First-principles data

r²SCAN run on InGaZnO4 (amorphous, quench rate = 270 K/ps), H atom (neighbours Zn at 1.83 Å (which has 5 O), Ga at 2.04 Å (4 O); nearest O at 2.30 and 2.33 Å) with the most spin in its sphere at interstitial H (charge 0; as H on metal; nearest metals Zn at 1.8 Å, Ga at 2.0 Å, Zn at 2.7 Å, In at 3.1 Å and Ga at 3.1 Å) (remark: a learned potential made the glass; the structure isn't a minimum in HSE06; this form is never the stable one in HSE06) finished: atomic s spin population ρ_s in the PAW sphere = 0.258 electrons